Simulation summary

* Zr$_{3}$NbPd$_{2}$, (110)-oriented slab, thickness ≈ 10 Å, indexed as {110} in the underlying cubic cell: MS-B86bl workfunction 3.75 eV
* Co3Zn (space group P4/mmm), (110) surface, 3.6 Å film: GGA-PBEsol workfunction 4.59 eV
* Nb$_{3}$Ru (space group #63), (001) surface, d$_{slab}$ = 9.0 Å: MS-B86bl workfunction 4.24 eV
* Fe5Ni6Ge, (001) film, about 10 Å thick (on the ordered crystal's own axes), with Co for the outermost Fe: GGA-PBEsol workfunction 4.75 eV
* Fe$_{4}$Al$_{3}$, (001)-oriented slab, thickness ≈ 10 Å, indexed as {100} in the underlying cubic cell: HSE06 (remark: doubtful) workfunction 3.61 eV
* Pd$_{2}$Au$_{8}$Ag (space group #12), (110) surface, d$_{slab}$ = 7.8 Å: HSE06 workfunction 4.95 eV
* Sc2SnN (space group R-3m), (11-20) surface, 4.9 Å film: r²SCAN workfunction 2.97 eV
* Hf$_{3}$Si (space group #82), (110) surface, d$_{slab}$ = 7.6 Å: GGA-PBEsol workfunction 3.55 eV
* NbW$_{3}$Mo$_{8}$ (space group #65), (010) surface, d$_{slab}$ = 9.4 Å: vdW-DF workfunction 3.72 eV
* Y$_{2}$CuGa (space group #225), (110) surface, d$_{slab}$ = 9.9 Å: LDA workfunction 3.67 eV
* LaYAgCu (space group #216), (110) surface, d$_{slab}$ = 12.7 Å: HSE06 workfunction 2.96 eV
* VIrCuGa, (110)-oriented slab, ~10 Å thick, outermost Cu replaced by Au: BLYP workfunction 4.58 eV